Simulation summary

Compound & Space group & Functional & Onset of direct absorption at 1 per μm [eV] & Calculated onset above band gap [eV] & Onset of direct absorption at 10 per μm [eV] & Direct absorption at 589 nm [per μm] & Efficiency of an ideal solar cell 0.5 μm thick by direct absorption [%] \\
\hline
Na$_3$Ag$_3$CuF$_8$ & C2/m, No. 12 & r2SCAN shifted to the HSE06 gap & 3.54 & 0.04 & 6.84 & 0.00 & 0.4 \\
plutonium pentafluoride & I4/m, No. 87 & r2SCAN+rVV10 shifted to the HSE06 gap & 3.88 & 0.20 & 5.69 & 0.00 & 0.1 \\